hybrid DFT (HSE06) predicts that YZrSnC (yttrium zirconium tin carbide) [P63mc] has a formation energy per atom of -0.80 eV atom⁻¹. optB86b-vdW gives intermetallic Nb8Ga [Fmmm] (remark: doubtful: it includes the strain energy of another functional's geometry) a formation energy per atom of -0.05 eV atom⁻¹. MACE-MPA-0 (machine-learned potential) gives LiLaAg2P2 (lithium lanthanum silver phosphide) [P-3m1] a formation energy per atom of -0.72 eV atom⁻¹. DFT-LDA gives La4Ge2Br3Cl [Cm] (remark: doubtful: it includes the strain energy of another functional's geometry) a formation energy per atom of -1.69 eV atom⁻¹. DFT (r2SCAN) gives Sr2InO4 (strontium indium oxide) [I4/mmm] a formation energy per atom of -2.26 eV atom⁻¹. rVV10 predicts that Bi2P2Te4IBr3 [Cm] has a formation energy per atom of -0.36 eV atom⁻¹. DFT (PBEsol) gives Nb6RhPt [Pm-3] a formation energy per atom of -0.36 eV atom⁻¹. BEEF-vdW predicts that Zn2Mg2SeS3 [C2] has a formation energy per atom of -1.14 eV atom⁻¹.